Calculated properties

| Crystal | Space group | Case | Theory | Remark | Result |
|---|---|---|---|---|---|
| Ge3Si3N8 | P-6 | Sb substituting for Ge, 1 in 6 | r²SCAN+rVV10 | doubtful | total spin moment per cell 1 Bohr magnetons |
| orthorhombic CsNbWO6 | Imma | neutral cesium-site vacancy (V_Cs), 36 atoms per supercell | r2SCAN | - | total spin moment per cell 0.999 Bohr magnetons; max. atomic spin moment m_s 0.161 Bohr magnetons |
| orthorhombic PAsO4 | Pnma | substitutional silicon on the phosphorus site (Si_P), 1 out of 8 | PBEsol+U | - | total spin moment per cell 1 Bohr magnetons; max. atomic spin moment m_s 0.628 Bohr magnetons |
| trigonal ordered MoSSe0.5Te0.5 | P3m1 | neutral sulfur-site vacancy (V_S) (site 2 of 2), 24 atoms per supercell | LDA | - | total spin moment per cell 0.002 Bohr magnetons; max. atomic spin moment m_s 0.001 Bohr magnetons |
| ferroelectric LiTaO3 | - | substitutional hafnium on the tantalum site (Hf_Ta), doped with 25% hafnium | PBEsol | - | total spin moment per cell 1 Bohr magnetons; max. atomic spin moment m_s 0.131 Bohr magnetons |
| orthorhombic FeS2 | - | substitutional arsenic on the sulfur site (As_S), 1 out of 16 | r2SCAN | - | total spin moment per cell 0.970 Bohr magnetons; max. atomic spin moment m_s 0.306 Bohr magnetons |
| La2Y2Lu2O9 | P3m1 | F substituting for O (next to 3 La and 1 Lu), 1 in 27 | PBE | - | total spin moment per cell 1 Bohr magnetons; max. atomic spin moment m_s 0.054 Bohr magnetons |
| rhombohedral BiMn2SbO6 | R3 | neutral antimony antisite on the manganese site (Sb_Mn) (site 2 of 2), 30 atoms per supercell | PBEsol | - | total spin moment per cell 22 Bohr magnetons; max. atomic spin moment m_s 4.183 Bohr magnetons |
| rhombohedral ScCdInO4 | R3m | substitutional lead on the indium site (Pb_In), 1 out of 4 | r2SCAN | doubtful | total spin moment per cell 0.125 Bohr magnetons; max. atomic spin moment m_s 0.020 Bohr magnetons |
| monoclinic ordered MgS0.25Se0.25Te0.5 | Pm | substitutional bismuth on the selenium site (Bi_Se), 1 out of 4 | MS2 | doubtful | total spin moment per cell 0.333 Bohr magnetons; max. atomic spin moment m_s 0.100 Bohr magnetons |
| BiSb3Se6 | - | Ti substituting for Sb (site 1 of 3) in a sheet, 1 in 6 | LDA | doubtful: the moment doesn't fit the electron count, so bands are partly filled on this k-mesh | total spin moment per cell 0.778 Bohr magnetons; max. atomic spin moment m_s 0.700 Bohr magnetons |
| tetragonal BiSi2NbO8 | I-4m2 | substitutional vanadium on the silicon site (site 1 of 2), 1 out of 6 | PBE | - | total spin moment per cell 1 Bohr magnetons; max. atomic spin moment m_s 0.270 Bohr magnetons |
| BiSbTe3 | - | neutral tellurium antisite on the bismuth site (Te_Bi) in a sheet, 35 atoms per supercell | PBE | doubtful | total spin moment per cell 0.494 Bohr magnetons; max. atomic spin moment m_s 0.078 Bohr magnetons |
| monoclinic LaYNb2O8 | C2 | substitutional rhenium on the niobium site (Re_Nb) (site 2 of 2), 1 out of 4 | PBE | - | total spin moment per cell 2 Bohr magnetons; max. atomic spin moment m_s 1.538 Bohr magnetons |
| rhombohedral ZnScGaO4 | R3m | neutral zinc-site vacancy (V_Zn), 28 atoms per supercell | PBEsol | - | total spin moment per cell 2 Bohr magnetons; max. atomic spin moment m_s 0.397 Bohr magnetons |
| monoclinic NaOH | P21/m | neutral oxygen self-interstitial (O_i), 24 atoms per supercell | r2SCAN | - | total spin moment per cell 2 Bohr magnetons; max. atomic spin moment m_s 1.008 Bohr magnetons |
| ilmenite-type MgSnO3 | R-3 | substitutional aluminum on the tin site (Al_Sn), doped with 25% aluminum | PBE+D3 | - | total spin moment per cell 0.998 Bohr magnetons; max. atomic spin moment m_s 0.153 Bohr magnetons |
| orthorhombic BaCuF4 | Cmc21 | neutral fluorine-site vacancy (V_F) (site 1 of 4), 24 atoms per supercell | PBEsol | - | total spin moment per cell 1 Bohr magnetons; max. atomic spin moment m_s 0.590 Bohr magnetons |
| trigonal ScInCS | P3m1 | neutral indium-site vacancy (V_In), 36 atoms per supercell | PBE | - | total spin moment per cell 0.940 Bohr magnetons; max. atomic spin moment m_s 0.060 Bohr magnetons |
| trigonal ordered Mg0.5Cd0.5S0.5Se0.5 | P3m1 | substitutional antimony on the magnesium site (Sb_Mg), 1 out of 9 | PBEsol | doubtful: the moment doesn't fit the electron count, so bands are partly filled on this k-mesh | total spin moment per cell 0.747 Bohr magnetons; max. atomic spin moment m_s 0.159 Bohr magnetons |
| rhombohedral ordered Mg0.5Cd0.5SnO3 | R3 | substitutional nitrogen on the oxygen site (N_O) (4-fold site), doped with 16.7% nitrogen | r2SCAN | - | total spin moment per cell 1 Bohr magnetons; max. atomic spin moment m_s 0.573 Bohr magnetons |
| monoclinic SiS2 | P21/c | substitutional boron on the silicon site (B_Si), 1 out of 12 | r²SCAN+D3(BJ) | - | total spin moment per cell 1 Bohr magnetons; max. atomic spin moment m_s 0.159 Bohr magnetons |
| ScBi2SbTe6 | Cm | neutral Bi-on-Te antisite (site 1 of 6), 30-atom cell | LDA | doubtful | total spin moment per cell 0.000 Bohr magnetons; max. atomic spin moment m_s 0.000 Bohr magnetons |
| rhombohedral ordered Ge0.125Si0.875 | R3m | neutral hydrogen interstitial defect (H_i), 32 atoms per supercell | LDA | doubtful | total spin moment per cell 0.183 Bohr magnetons; max. atomic spin moment m_s 0.017 Bohr magnetons |